Calculated properties

1. ZnY₂GeN₄ (No. 121): PBEsol Hill-averaged shear modulus G_H 29.00 GPa, aggregate Young's modulus Y (VRH) 80.90 GPa, elastic constant C11 159.4 GPa, elastic constant C12 114.4 GPa, elastic constant C13 113.2 GPa
2. W₅MoN₆ (No. 156), +1% biaxial strain in the (0001) plane: PBEsol cell volume per atom 11.7 A^3/atom
3. HgBiP (No. 160): PBEsol Hill-averaged shear modulus G_H 10.84 GPa, aggregate Young's modulus Y (VRH) 28.69 GPa, elastic constant C11 54.29 GPa, elastic constant C12 25.96 GPa, elastic constant C13 16.22 GPa, elastic constant C33 31.20 GPa
4. Au2In2Sb (P3m1), at 3 GPa: PET-OMAD-S (machine-learned potential) cell volume per atom 22.8 A^3/atom
5. IrSn (No. 166): r2SCAN ρ_calc 14.40 g/cm^3, mean NN distance 2.750 angstrom, a-axis lattice constant 3.179 angstrom, lattice constant c 12.28 angstrom, min. NN distance for Ir 2.750 angstrom
6. WNi₄Pd₂Zn (No. 115): MACE-MPA-0 (machine-learned potential) ΔH_f -0.14 eV per atom
7. SnMoSSe3 (Pm): HSE12s calculated band-gap energy 0.00 eV
8. Ti₇FeN₂ (No. 225): PBEsol+SOC (remark: not the ground state) calculated band-gap energy 0.00 eV
9. La₂NiGa₁₀ (No. 139): OFR2 average DOS within approximately ±0.4 eV of the Fermi level 0.269 states/eV per atom
10. RbTlZn2Sb2 (P-3m1): r2SCAN K_0 31 GPa
11. Cs₄CrGeBr₁₂ (No. 166), -1.5% uniaxial strain along [0001]: PBEsol avg. transverse strain ε_T 0.372 %
12. C₂₂H₁₂S₄ (No. 2): rVV10 (remark: doubtful: the cell isn't fully relaxed) directionally averaged hole effective mass (harmonic mean) 3.883 mₑ, Hill-averaged shear modulus G_H 5.18 GPa, aggregate Young's modulus Y (VRH) 14.05 GPa, Hill-averaged Poisson ratio 0.356